DFT results

Within MACE-MPA-0 (machine-learned potential), Ba1 Ca2 O3 in Immm is found to have a volume per atom of 16.8 Å3/atom. Na2 Se5 in C2/m was studied in SevenNet-l3i5 (machine-learned potential), where its volume per atom equals 26.2 Å3/atom. Within HSE06, Al3 As1 N1 P1 in P3m1 is found to have a volume per atom of 17.5 Å3/atom. WCdInF6 in P312 was studied in WC (remark: doubtful: the cells may be in different spin or electronic states, so their differences needn't come from the stated change), where its volume per atom equals 20.8 Å3/atom. monoclinic AlNbO4 (uniaxially strained by -1.5% along [010]) was studied in r2SCAN, where its volume per atom equals 11.7 Å3/atom. V2CrFe in C2 was studied in PBEsol, where its volume per atom equals 11.6 Å3/atom. K1 Na2 Se4 V1 in I-42m was studied in r2SCAN-L, where its volume per atom equals 29.2 Å3/atom. Mg2 Sc2 Zr1 in I4/mmm was studied in HSE06, where its volume per atom equals 23.6 Å3/atom. Within HSE06, ordered Al0.5Ga0.5Sb0.75P0.25 in Cmm2 is found to have a volume per atom of 26.7 Å3/atom. Within rVV10, Hg7Sn in Fm-3m is found to have a volume per atom of 27.6 Å3/atom. C1 Co2 Si2 Y2 in C2/m (at 1.5 GPa) was studied in HISS, where its volume per atom equals 14.7 Å3/atom. Within HISS, Cu1 Ni1 Si2 Zr1 in I-4m2 (uniaxially strained by +1.2% along [100]) is found to have a volume per atom of 13.8 Å3/atom.